Computed values

C at the Ga site near the SiO2-on-GaN polar-face interfaces, 3.7 Å into the GaN from interface 1, the Ga face, (0001), of GaN against SiO2 by r2SCAN (remark: one site in one model; the same calculation in HSE06 missed its lab check) → thermodynamic charge transition level ε(+1/0) referenced to the GaN valence band maximum 2.09 eV
missing oxygen atom with 2 added hydrogen atoms near the GaN(0001)/Al2O3 interface, 2.7 Å into the amorphous Al2O3 from interface 1, the Ga face, (0001), of GaN against Al2O3 by HISS (remark: one site in one model; a metastable level in HSE06; the passivant doesn't stay bonded at the defect; the defect moves or rebonds away from this site; the same calculation in HSE06 missed its lab check) → thermodynamic charge transition level ε(+3/+2) referenced to the GaN valence band maximum 0.44 eV
Ga-site vacancy close to the Al2SiO5/GaN(0001) interface, 6.1 Å into the GaN from interface 1, the Ga face, (0001), of GaN against Al2SiO5, at a site bonded to 4 N by HISS (remark: one site in one model; the same calculation in HSE06 missed its lab check) → thermodynamic charge transition level ε(0/-1) referenced to the GaN valence band maximum 1.74 eV, thermodynamic charge transition level ε(-1/-2) referenced to the GaN valence band maximum 2.22 eV, thermodynamic charge transition level ε(-2/-3) referenced to the GaN valence band maximum 2.62 eV
V_Ga near the interface of pseudomorphic Al0.5Ga0.5N on GaN(0001), 4.1 Å into the Al0.5Ga0.5N from interface 1, the Ga face, (0001), of GaN against Al0.5Ga0.5N, at a site bonded to 4 N by r2SCAN (remark: one site in one model; one charge is only metastable; a broken-symmetry spin state; the same calculation in HSE06 missed its lab check) → thermodynamic charge transition level ε(+1/0) referenced to the GaN valence band maximum -0.02 eV
F at the N site near the Si3N4-on-GaN polar-face interfaces, 3.2 Å into the GaN from interface 1, the Ga face, (0001), of GaN against Si3N4 by TASK (remark: one site in one model; a metastable level in HSE06; the same calculation in HSE06 missed its lab check) → thermodynamic charge transition level ε(+2/+1) referenced to the GaN valence band maximum 2.42 eV, thermodynamic charge transition level ε(+1/0) referenced to the GaN valence band maximum 2.05 eV